Calculated properties

Q: What does GGA-PBEsol give for LaYO₃ (C2/m, no. 12)?
A: The formation energy is -3.52 eV atom⁻¹.

Task: estimate the r²SCAN result for ordered BeGa₁.₂₅Al₀.₇₅O₄ (P-1, no. 2).
Answer: shear modulus μ 128 GPa and elastic modulus 324 GPa

Task: estimate the r²SCAN result for PbLa₂Bi₉O₂Se₇ (Cm, no. 8).
Answer: mass density 7.82 g/cc, E_hull (compound itself excluded from the hull) 117 meV atom⁻¹, energy of cohesion 3.52 eV atom⁻¹ and electronic DOS g(EF) 0.15 per eV per atom

Q: What does r²SCAN+rVV10 give for CuMo₃Te₆ (P3m1, no. 156) (remark: the magnetic order is undecided)?
A: The magnetization M is 0.04 Bohr magnetons per atom.

Task: estimate the r²SCAN result for Sc₃PdAl₂ (Fd-3m, no. 227).
Answer: volume per atom 19.2 Å³ per atom

Q: What does r²SCAN give for Hf₃Au₄Sn₄ (Pmn2₁, no. 31)?
A: The volume per atom is 22.5 Å³ per atom.

Task: estimate the G0W0 with spin-orbit coupling result for WAs₂Te₂ (P3m1, no. 156).
Answer: calculated bandgap 0.97 eV

Q: What does r²SCAN+rVV10 give for K₉HC₁₃O(OH)₈ (P1, no. 1)?
A: The calculated bandgap is 0.07 eV.

Q: What does RPBE give for the (132) surface plane of Co₃Pt₇Ga₂ (Immm, no. 71) (slab: large)?
A: The Ead of O using RPBE is 0.71 eV.

Q: What does RPBE give for the (12-31) surface of Fe3Ni9Zn2P7 (P-6)?
A: The Ead of C using RPBE is 2.23 eV, the Ead of O using RPBE is 0.07 eV and the difference in energy of adsorption (C minus O) at the GGA-RPBE level is 2.16 eV.

Task: estimate the r²SCAN result for SrVTeO₆ (P312, no. 149).
Answer: mass density 4.87 g/cc, E_hull (compound itself excluded from the hull) 22 meV atom⁻¹ and energy of cohesion 5.09 eV atom⁻¹

Task: estimate the r²SCAN result for the (10-11) surface plane of hexagonal TaB₂.
Answer: workfunction 4.43 eV
Experiment gives TaB2 (P6/mmm) a work function of 4.06 eV (extrapolated to 0 K from linear high-temperature dependence).